DFT results

formula, system, theory, remark, shortest Co-Si distance [Å], shortest Co-Ti distance [Å], Bader charge of the Co solute [e], "expansion normal to the boundary, relative to the clean one [Å]"
Co substituted for Si at the (113) twin boundary in TiSi2 (C54 structure), "1.4 solute atoms per nm², with a the shortest axis and c the longest", r²SCAN, the solute changed the boundary's structure, 2.23, 2.56, -1.06, -0.09